compound; symmetry; case; theory; remark; In site-projected magnetic moment inside the PAW augmentation sphere, defect charge 0 [Bohr magnetons]
anatase TiO2; I4_1/amd, no. 141; point defect In_Ti; r2SCAN; "the spin is unsure; this charge state isn't settled"; -0.01